Calculated properties

r2SCAN meta-GGA run on PdSnS (P2_13) finished: average on-site IFC (Pd) = 171 N/m, average on-site IFC (Sn) = 143 N/m, average on-site IFC (S) = 126 N/m
r2SCAN meta-GGA run on K2ReF6 (P-3m1) finished: average on-site IFC (K) = 32 N/m, average on-site IFC (Re) = 704 N/m, average on-site IFC (F) = 132 N/m
r2SCAN meta-GGA run on ordered Mg0.5Cd0.5O (R-3m) finished: average on-site IFC (Mg) = 141 N/m, average on-site IFC (Cd) = 156 N/m, average on-site IFC (O) = 144 N/m
r²SCAN+U run on Mg14ZnFeO16 (Pmmm) finished: average on-site IFC (Mg) = 186 N/m, average on-site IFC (Zn) = 163 N/m, average on-site IFC (Fe) = 196 N/m, average on-site IFC (O) = 191 N/m
r²SCAN+U run on Ni2ScSbO6 (R3) finished: average on-site IFC (Ni) = 199 N/m, average on-site IFC (Sc) = 240 N/m, average on-site IFC (Sb) = 568 N/m, average on-site IFC (O) = 220 N/m
r2SCAN meta-GGA run on MgCd2ZnO4 (Imma) finished: average on-site IFC (Mg) = 133 N/m, average on-site IFC (Cd) = 156 N/m, average on-site IFC (Zn) = 111 N/m, average on-site IFC (O) = 130 N/m
r2SCAN meta-GGA run on scheelite LuNbO4 (I41/a) finished: average on-site IFC (Lu) = 210 N/m, average on-site IFC (Nb) = 611 N/m, average on-site IFC (O) = 228 N/m
r²SCAN+U run on Ba3CrNb2O9 (P-3m1) finished: average on-site IFC (Ba) = 117 N/m, average on-site IFC (Cr) = 273 N/m, average on-site IFC (Nb) = 385 N/m, average on-site IFC (O) = 160 N/m